{"formula": "Bi2GeSe4", "sg": "R-3m, no. 166", "case": "Se vacancy (V_Se), 6c position, (x, y, z) = (0, 0, 0.13)", "xc": "DD-RSH-CAM", "remark": "further charges may be stable", "(2+/+) charge transition level above the VBM [eV]": 0.74, "(2+/+) charge transition level below the CBM [eV]": 0.00, "(+/0) charge transition level above the VBM [eV]": 0.74, "(+/0) charge transition level below the CBM [eV]": 0.00}
{"formula": "scheelite CaWO4", "case": "Ca on the W site (Ca_W)", "xc": "r2SCAN with HSE06 band edges", "remark": "further charges may be stable", "(4+/2+) charge transition level above the VBM [eV]": 0.94, "(4+/2+) charge transition level below the CBM [eV]": 4.75, "(2+/+) charge transition level above the VBM [eV]": 1.05, "(2+/+) charge transition level below the CBM [eV]": 4.63, "(+/0) charge transition level above the VBM [eV]": 1.72, "(+/0) charge transition level below the CBM [eV]": 3.96}
{"formula": "Ca0.509Pb0.491S", "sg": "Fm-3m, no. 225", "case": "random-alloy phase", "xc": "r2SCAN+rVV10", "mixing energy [meV/atom]": 18.6, "mixing enthalpy interaction parameter [eV per shared site]": 0.149, "mass per unit volume [g cm⁻³]": 5.20, "volume expansion relative to Vegard's rule [%]": 0.7}
{"formula": "In2O(PO4)", "sg": "P-1, no. 2", "case": "H interstitial (H_i)", "xc": "HSE", "remark": "further charges may be stable", "(+/0) charge transition level above the VBM [eV]": 3.03, "(+/0) charge transition level below the CBM [eV]": 0.32}